Simulation summary

[r²SCAN] layered NbLiO2: lattice thermal conductivity in its best direction at 300 K by the Boltzmann equation in r2SCAN = 27.52 W/(m K)
[r2SCAN+rVV10] orthorhombic ZnLuCsTe3 in Cmcm: lattice thermal conductivity in its best direction at 300 K by the Boltzmann equation in r2SCAN = 2.01 W/(m K)
[r²SCAN] triclinic CdAg2SiTe2Se2 in P1, temperature: 300: lattice thermal conductivity in its best direction at 300 K by the Boltzmann equation in r2SCAN = 0.60 W/(m K), mean lattice thermal conductivity with one isotope of each element at 300 K by the Boltzmann equation in r2SCAN = 0.54 W/(m K), share of the heat-carrying phonons' scattering that is by four-phonon collisions at 300 K by the Boltzmann equation in r2SCAN = 26.2 %, free path beyond which half of the heat is carried at 300 K by the Boltzmann equation in r2SCAN = 21.7 nm, lattice thermal conductivity along a at 300 K by the Boltzmann equation in r2SCAN = 0.55 W/(m K), lattice thermal conductivity along b at 300 K by the Boltzmann equation in r2SCAN = 0.54 W/(m K)
[r2SCAN+rVV10] tetragonal Hf2Ba3O7 in I4/mmm: lattice thermal conductivity in its best direction at 300 K by the Boltzmann equation in r2SCAN = 5.21 W/(m K)
[r²SCAN] BaZnOSe in P63mc: lattice thermal conductivity in its best direction at 300 K by the Boltzmann equation in r2SCAN = 3.83 W/(m K), rise in the lattice thermal conductivity in r2SCAN at 300 K with one isotope of each element = 1.2 %
[r²SCAN] wolframite-type TaScO4 in P2/c, temperature: 300: lattice thermal conductivity in its best direction at 300 K by the Boltzmann equation in r2SCAN = 11.90 W/(m K), mean lattice thermal conductivity with one isotope of each element at 300 K by the Boltzmann equation in r2SCAN = 9.46 W/(m K), share of the heat-carrying phonons' scattering that is by four-phonon collisions at 300 K by the Boltzmann equation in r2SCAN = 3.2 %, free path beyond which half of the heat is carried at 300 K by the Boltzmann equation in r2SCAN = 41.9 nm, lattice thermal conductivity along a at 300 K by the Boltzmann equation in r2SCAN = 9.74 W/(m K), lattice thermal conductivity along b at 300 K by the Boltzmann equation in r2SCAN = 6.75 W/(m K)
[r²SCAN] orthorhombic Ga2Ru in Fddd: lattice thermal conductivity in its best direction at 300 K by the Boltzmann equation in r2SCAN = 10.39 W/(m K)
[r²SCAN] monoclinic LaYO4 in Cm: lattice thermal conductivity in its best direction at 300 K by the Boltzmann equation in r2SCAN = 9.36 W/(m K)
[r2SCAN+D4] tetradymite (Bi2Te2S) in R-3m: lattice thermal conductivity in its best direction at 300 K by the Boltzmann equation in r2SCAN = 2.57 W/(m K)
[r²SCAN] orthorhombic Sc2TeO6 in P2_12_12_1: lattice thermal conductivity in its best direction at 300 K by the Boltzmann equation in r2SCAN = 6.51 W/(m K)
[r²SCAN] orthorhombic PtCa2O4 in Cmmm: lattice thermal conductivity in its best direction at 300 K by the Boltzmann equation in r2SCAN = 42.84 W/(m K)
[r²SCAN] Mg4CdS5 in I-4m2: lattice thermal conductivity in its best direction at 300 K by the Boltzmann equation in r2SCAN = 15.07 W/(m K), rise in the lattice thermal conductivity in r2SCAN at 300 K with one isotope of each element = 4.0 %
[r²SCAN] monoclinic Mg2Ge2As3P in C2: lattice thermal conductivity in its best direction at 300 K by the Boltzmann equation in r2SCAN = 15.42 W/(m K)
[r²SCAN] tetragonal SnMgP2 in I-42d: lattice thermal conductivity in its best direction at 300 K by the Boltzmann equation in r2SCAN = 21.49 W/(m K)
[r²SCAN] chalcopyrite ZnGeP2: lattice thermal conductivity in its best direction at 300 K by the Boltzmann equation in r2SCAN = 41.69 W/(m K)
[r²SCAN] forsterite (Mg2SiO4) in Pnma: lattice thermal conductivity in its best direction at 300 K by the Boltzmann equation in r2SCAN = 13.97 W/(m K)